Simulation summary

[RPBE//rev-vdW-DF2] CHNH* → HCN* + H* on the Al-terminated NiAl(100) surface (remark: not checked against measurements): reaction energy (each species adsorbed separately) = 0.50 eV